First-principles data

PBEsol on rescaled r2SCAN geometries run on Cu-Au compound CuAu (space group P4/mmm), brittle cleavage parallel to the (100) crystallographic plane, Strukturbericht L10, cut through an interlayer gap of 2.01 Å, both terminating planes containing Cu and Au (remark: not checked against measurements) finished: work of cleavage into two relaxed (1×1) surfaces = 2.85 J/m2, ideal work of separation W_sep to create two unrelaxed surfaces = 2.88 J/m2, critical stress σ_c for rigid cleavage, estimated at the r²SCAN peak-stress opening = 20.9 GPa
HSE06 on r2SCAN geometries run on strontium difluoride (space group Fm-3m), brittle cleavage parallel to the (110) crystallographic plane, fluorite structure, stepped cleavage in a 4.09 Å × 11.58 Å in-plane supercell (remark: not checked against measurements) finished: relaxed W_sep (two-surface total, lowest-energy r2SCAN geometry found) = 1.00 J/m2
r2SCAN+rVV10 on r2SCAN geometries run on copper (space group Fm-3m), cleavage along a (100) plane doped with In at Cu sites, In areal density 3.92 nm⁻², i.e. 1 per 4 in-plane primitive cells, uncharged cell, interlayer spacing 1.79 Å at the cut (remark: not checked against measurements) finished: relaxed work of separation W_sep (both surfaces combined) = 3.26 J/m2
DFT-r2SCAN run on molybdenum (space group Im-3m), cleavage along a (100) plane doped with Pd at Mo sites, Pd areal density 2.52 nm⁻², i.e. 1 per 4 in-plane primitive cells, uncharged cell, interlayer spacing 1.58 Å at the cut (remark: not checked against measurements; r2SCAN probably overstates the clean faces' magnetism) finished: relaxed work of separation W_sep (both surfaces combined) = 5.84 J/m2
r2SCAN+rVV10 on r2SCAN geometries run on Cu-Be compound CuBe (space group Pm-3m), brittle cleavage parallel to the (211) crystallographic plane, both surfaces Cu–Be terminated, initial interplanar distance 1.09 Å at the cleavage plane (remark: not checked against measurements) finished: work of cleavage into two relaxed (1×1) surfaces = 4.82 J/m2, ideal work of separation W_sep to create two unrelaxed surfaces = 5.22 J/m2, critical stress σ_c for rigid cleavage, estimated at the r²SCAN peak-stress opening = 30.0 GPa
r2SCAN+rVV10 on r2SCAN geometries run on TaSi2 (space group P6222), cleavage on the (0001) plane, C40 structure, cut between atomic planes 2.19 Å apart, with Ta and Si outermost on both sides (remark: not checked against measurements) finished: work of cleavage into two relaxed (1×1) surfaces = 5.55 J/m2, ideal work of separation W_sep to create two unrelaxed surfaces = 5.82 J/m2, critical stress σ_c for rigid cleavage, estimated at the r²SCAN peak-stress opening = 40.5 GPa
RPBE on rescaled r2SCAN geometries run on Cu-Zn compound CuZn (space group Pm-3m), brittle cleavage parallel to the (111) crystallographic plane, stepped cut, 4.13 × 7.15 Å cell (remark: not checked against measurements; may depend on the slab's thickness) finished: relaxed W_sep (two-surface total, lowest-energy r2SCAN geometry found) = 2.13 J/m2
DFT-r2SCAN run on zirconium oxide (space group P42/nmc), brittle cleavage parallel to the (001) crystallographic plane, tetragonal structure, oxygen-terminated on both sides of a cut between layers 0.56 Å apart, with a 3.60 × 7.20 Å reconstruction cell (remark: not checked against measurements) finished: relaxed W_sep (two-surface total, lowest-energy r2SCAN geometry found) = 2.73 J/m2
PBEsol on rescaled r2SCAN geometries run on TaAl3 (space group I4/mmm), cleavage on the (110) plane, D022 structure, with a stepped cut in a cell of 5.42 × 8.50 Å (remark: not checked against measurements) finished: relaxed W_sep (two-surface total, lowest-energy r2SCAN geometry found) = 4.11 J/m2
DFT-r2SCAN run on Ti2AlC (titanium aluminum carbide) (space group P63/mmc), brittle cleavage parallel to the (11-20) crystallographic plane, MAX-phase structure, cut between atomic planes 1.53 Å apart, with Ti, Al and C outermost on both sides (remark: not checked against measurements; may depend on the slab's thickness; r2SCAN probably overstates the clean faces' magnetism) finished: work of cleavage into two relaxed (1×1) surfaces = 5.01 J/m2